Task: estimate the r²SCAN+rVV10 result for RbKHg2F6 in Pmc21.
Answer: bulk modulus K 55 GPa

Task: estimate the r²SCAN+U result for LaFeGe2O7 in P3221.
Answer: bulk modulus K 96 GPa

Q: What does r²SCAN give for RhEr2K3S6 in C2/m?
A: The bulk modulus K is 53 GPa.

Q: What does r²SCAN give for Ni25Y3 in P-3m1?
A: The bulk modulus K is 169 GPa.